Simulation summary

* α-cristobalite SiO₂(101) surface with 4.9 single silanol groups per nm², O atom (in Cl3HOV; bonded to H and V; donating an H bond to O) of the adsorbed product of the step O-H* + VOCl3 → O-VCl3(OH)*, coverage 0.61 per nm²: r²SCAN on r²SCAN+rVV10 geometries (remark: the product may have lower forms) ground-state q_Bader(O) -0.97 e, Q_Bader of O (final state, incl. core-hole charge) -0.67 e, extra electrons in the adsorbate's Bader volumes with the core hole relative to the ground state (overestimate of charge transfer) 0.23
* am-HfO₂ with a surface F concentration of 6.7 at./nm², surface O atom (bonded to 3 Hf, and to B of the adsorbate; 2.7 Å below the adsorbate-free surface's top heavy atom) beside intact adsorbed BF3, coverage 0.84 per nm²: r²SCAN on r²SCAN+rVV10 geometries (remark: one small patch, and a learned potential made the glass; the surface is metastable, as it has a lower form) ground-state q_Bader(O) -1.47 e, Q_Bader of O (final state, incl. core-hole charge) -0.87 e